According to PET-OMAD-S (machine-learned potential), a Sb dopant on a Ti site in ordered Hf0.5Ti0.5Se1.5Te0.5 (P21/m) (1 in every 4 substituted) (remark: doubtful: it includes the strain energy of another functional's geometry) has a substitution energy of 2.71 eV.
According to BEEF-vdW, an In dopant on an Al site in β-Al2TiO5 (Cmcm) (1 in every 12 substituted) (remark: doubtful: it includes the strain energy of another functional's geometry) has a substitution energy of 4.58 eV.
According to HSE06, a Cd dopant on a Ca site in CaPd3Au2 (P6/mmm) (1 in every 6 substituted) (remark: doubtful) has a substitution energy of 2.43 eV.
At the HSE06 level, a Ni dopant on a Ti site in 1T-TiS2 (1 in every 9 substituted) (remark: doubtful: it includes the strain energy of another functional's geometry) shows a substitution energy of 4.25 eV.
According to HSE06, Li substituting for Cu (next to 8 Al, 1 Cu and 5 Ir) in Ir2Ni3Cu3Al8 (P4mm) (1 in 6) has a substitution energy of -0.40 eV.
According to r2SCAN+rVV10, a Pb dopant on an As site in SrPd2SnAs (Cmme) (1 in every 6 substituted) has a substitution energy of 0.79 eV.
At the HSE06 level, a Zn dopant on a Cd site (site 3 of 3) in MgCd5S6 (R3) (1 in every 20 substituted) shows a substitution energy of -0.25 eV.
According to MACE-MPA-0 (machine-learned potential), a Si dopant on a P site in Th3P4 (I-43d) (1 in every 16 substituted) has a substitution energy of 1.84 eV.
At the r2SCAN+rVV10 level, a Mn dopant on an Ag site in Ag2ZnSnS4 (I-42m) (1 in every 8 substituted) (remark: doubtful: it includes the strain energy of another functional's geometry) shows a substitution energy of -0.87 eV.
At the TM level, a Pb dopant on an In site (site 1 of 2) in Mg12AuIn3 (P4/mmm) (1 in every 6 substituted) (remark: doubtful: it includes the strain energy of another functional's geometry) shows a substitution energy of 0.10 eV.
At the r²SCAN level, an As dopant on a S site in AgBiSBr2 (Cmcm) (1 in every 6 substituted) (remark: doubtful: it includes the strain energy of another functional's geometry) shows a substitution energy of 1.29 eV.
According to MACE-MPA-0 (machine-learned potential), a Ti dopant on a Mn site in CrMnAs (P4/nmm) (1 in every 8 substituted) has a substitution energy of -0.86 eV.